Computed values

## KLuO2 (P63/mmc), at 10 GPa
DFT-HSE06 results
volume per atom: 14.1 Å³ per atom

## In₂ZnTa (P4/mmm, tetragonal)
BEEF-vdW results
volume per atom: 19.6 Å³ per atom

## Ni₃Pt₃GeSi₂ (I4̄m2, tetragonal), at 4 GPa
DFT-r2SCAN results
volume per atom: 14.1 Å³ per atom

## Zn₂HgBe₂Se₅ (R3m, rhombohedral), +1.5% uniaxial strain along [11-20]
PET-OMat-S (machine-learned potential) results
volume per atom: 22.5 Å³ per atom

## PbCaGe₂O₆ (Fm3̄m, cubic)
MACE-MPA-0 (machine-learned potential) results
volume per atom: 11.5 Å³ per atom

## In₂KAgO₂ (Cm, monoclinic)
optB88-vdW results
remark: doubtful: it relaxed to a cell whose proportions differ from the given one's by over 8%
volume per atom: 21.4 Å³ per atom

## In8As3Sb5 (C222), -2.4% uniaxial strain along [100]
DFT-PBEsol results
volume per atom: 24.9 Å³ per atom

## Ge₂Sn₃S₂Se₈ (P3m1, trigonal)
rev-vdW-DF2 results
volume per atom: 24.1 Å³ per atom